DFT results

Q: What does r2SCAN on HSE06 geometries give for the complex formed by Be incorporated on the Si sublattice and vanadium incorporated on the Si sublattice in 4H-SiC in P6₃mc (4H polytype, charge -2, spin 1/2, on the hexagonal site of Si and the quasi-cubic site of Si, about Cs symmetry, nucleus: Si with 4 C at 1.87 to 1.91 Å, 3.21 Å from the atom with the most spin, mean of 2 alike)?
A: The net spin on the atom (in its Voronoi cell) is 0.011 electrons.